Computed values

r2SCAN on HSE06 geometries run on alpha-gallium nitride, Ge_N, charge 0, spin 1/2, about C1 symmetry, nucleus: Ga with 4 N at 1.92 to 1.95 Å, 5.01 Å from the atom with the most spin finished: ⁶⁹Ga quadrupole coupling constant = -7.28 MHz, integrated spin magnetization in the atom's Voronoi volume = 0.006 electrons